Simulation summary

PBE gives LaNi2P2 (#139) a product of resistivity and electron mean free path along the c direction of 12.84 10⁻¹⁶ Ω m².
LDA gives hcp Hf (#194) a product of resistivity and electron mean free path along the c direction of 10.82 10⁻¹⁶ Ω m².
PBEsol predicts that θ-Al2Cu (I4/mcm) has a product of resistivity and electron mean free path along the c direction of 6.754 10⁻¹⁶ Ω m².
PBEsol predicts that Au2Cu2SnSb (#107) has a product of resistivity and electron mean free path along the c direction of 20.58 10⁻¹⁶ Ω m².
PBEsol predicts that IrPtNiAl3 (#99) has a product of resistivity and electron mean free path along the c direction of 15.30 10⁻¹⁶ Ω m².
PBEsol predicts that ScNi2Si2 (#139) has a product of resistivity and electron mean free path along the c direction of 6.441 10⁻¹⁶ Ω m².
PBEsol gives Ti2Al3 (#166) (using the Co2Al3 cell parameters) a product of resistivity and electron mean free path along the c direction of 11.73 10⁻¹⁶ Ω m².
PBE predicts that Pd3In2 (#166) has a product of resistivity and electron mean free path along the c direction of 10.12 10⁻¹⁶ Ω m².
PBEsol predicts that Nb2TaCN2 (#156) has a product of resistivity and electron mean free path along the c direction of 34.30 10⁻¹⁶ Ω m².
r2SCAN predicts that hcp Tc has a product of resistivity and electron mean free path along the c direction of 3.868 10⁻¹⁶ Ω m².
PBE gives PtAl5 (P4/mmm) a product of resistivity and electron mean free path along the c direction of 13.56 10⁻¹⁶ Ω m².
PBEsol gives ThCr2Si2-type LaCo2Si2 (#139) a product of resistivity and electron mean free path along the c direction of 8.997 10⁻¹⁶ Ω m².
PBEsol predicts that CaNi2Ge2 (#139) has a product of resistivity and electron mean free path along the c direction of 11.29 10⁻¹⁶ Ω m².
PBEsol gives Ti2ZrC3 (I4/mmm) a product of resistivity and electron mean free path along the c direction of 31.57 10⁻¹⁶ Ω m².
PBEsol gives YNi2Si2 (I4/mmm) a product of resistivity and electron mean free path along the c direction of 7.562 10⁻¹⁶ Ω m².
PBEsol gives SrPd2Ge2 (#139) a product of resistivity and electron mean free path along the c direction of 11.57 10⁻¹⁶ Ω m².
PBE predicts that CaPd2Si2 (#139) has a product of resistivity and electron mean free path along the c direction of 11.71 10⁻¹⁶ Ω m².